First-principles data

| Compound | Symmetry | Method | Formation energy [eV per atom] |
|---|---|---|---|
| TlCaPb2SnV3O12 | P-1 | HSE | -2.10 |
| PtCdZn2 | I4/mmm | r²SCAN | -0.30 |
| K2BeSiS4 | P2/c | r²SCAN | -1.26 |
| CsC8Te | Pmmm | r2SCAN+rVV10 | -0.14 |